First-principles data

Formula	System	Functional	Remark	Result
wurtzite AlN with 16.7% Lu on the cation sublattice	Al<sub>40</sub>Lu<sub>8</sub>N<sub>48</sub> SQS (one configuration), (0001) film strained biaxially by -1%, homogeneous +P to -P or reverse switching through the layered hexagonal structure	PBEsol	not checked against measurements	switching barrier 413.8 meV per formula unit; energy of the reversed state relative to the start, with the dopants left in place 3.0 meV per formula unit; spontaneous polarization (half the charge switched along c) 126.4 μC/cm²
wurtzite ZnO with 50% Mg on the cation sublattice	(0001) film, in-plane biaxial strain 0%, a single quasi-random Zn<sub>24</sub>Mg<sub>24</sub>O<sub>48</sub> configuration, best (lowest) unconstrained path found for reversing P in 48 f.u.	r²SCAN+rVV10	not checked against measurements	switching barrier 58.1 meV per formula unit
Y,Sc-codoped polar orthorhombic (Pca2_1) Hf<sub>0.5</sub>Zr<sub>0.5</sub>O<sub>2</sub> with Y on 3.12% and Sc on 3.12% of the cation sites and compensating vacancies on 1.56% of the O sites	stress-free, one Hf<sub>15</sub>Zr<sub>15</sub>YScO<sub>63</sub> SQS, most favourable unconstrained ferroelectric reversal path identified in a cell of 32 f.u.	HSE06 on r²SCAN+rVV10 geometries	not checked against measurements	switching barrier 41.1 meV per formula unit
wurtzite AlN with Ca on 25% of the cation sites and Zr on 25% of the cation sites	stress-free, one quasi-random Al24Ca12Zr12N48 cell, lowest unconstrained path found for polarization reversal in 48 formula units	PBEsol	not checked against measurements	switching barrier 26.0 meV per formula unit
Pca2₁ HfO<sub>2</sub> with 6.25% Al on cation sites and compensating vacancies on 1.56% of O sites, dopants filling adjacent cation planes perpendicular to the b axis in turn	unstressed, Hf<sub>30</sub>Al<sub>2</sub>O<sub>63</sub> simulation cell, polarization switching of 32 f.u. along the lowest unconstrained path identified	HSE06 on r²SCAN+rVV10 geometries	not checked against measurements	switching barrier 18.3 meV per formula unit
polar orthorhombic (Pca21) ZrO2 with Ta on 3.12% of the cation sites and N on 1.56% of the anion sites	stress-free, one quasi-random Zr31TaO63N cell, uniform polarization reversal with the polar and spacer layers swapping roles	r²SCAN+rVV10	not checked against measurements; the band's highest image may be no saddle; another path to the same state is lower	switching barrier 102.6 meV per formula unit
polar orthorhombic (Pca21) ZrO<sub>2</sub> with C on 3.12% of the cation sites	zero stress, single Zr<sub>31</sub>CO<sub>64</sub> SQS, homogeneous polarization switching via the tetragonal phase	PBEsol	not checked against measurements	switching barrier 80.3 meV per formula unit; energy of the reversed state relative to the start, with the dopants left in place 0.0 meV per formula unit; spontaneous polarization (half the charge switched along c) 51.8 μC/cm²
polar orthorhombic (Pca21) HfO2 with La on 3.12% of the cation sites, Sc on 3.12% of the cation sites and compensating vacancies on 1.56% of the O sites	stress-free, one quasi-random Hf30LaScO63 cell, uniform polarization reversal with oxygen crossing the cation planes, through Pbcm	r²SCAN+rVV10	not checked against measurements	switching barrier 156.4 meV per formula unit; energy of the reversed state relative to the start, with the dopants left in place -2.2 meV per formula unit; spontaneous polarization (half the charge switched along c) 66.3 μC/cm²